{"formula": "Fe₂MnB₄", "sg": "Immm, #71", "case": "(110)-oriented surface", "xc": "r2SCAN", "surface energy [J/m2]": 2.05}
{"formula": "AlCdSbSe", "sg": "R3m, #160", "case": "(011̄8)-oriented surface", "xc": "r2SCAN+rVV10", "surface energy [J/m2]": 0.64}
{"formula": "calcium-ferrite-type CaGa2O4", "sg": "Pnma", "xc": "G0W0@r2SCAN", "calculated least direct gap by G0W0, before the exciton [eV]": 5.93}
{"formula": "Y₂Se₃", "sg": "Fddd, #70", "xc": "r2SCAN+rVV10", "volume [Å³/atom]": 28.6}